With DFT (r2SCAN), we obtain for WMo2 [P-3m1] a lattice constant a of 4.468 Å and a lattice constant c of 2.737 Å.
Calculations on RuNiGeSi [P2_1] with DFT (r2SCAN) yield a lattice constant a of 4.643 Å, a lattice constant b of 4.645 Å and a lattice constant c of 4.707 Å.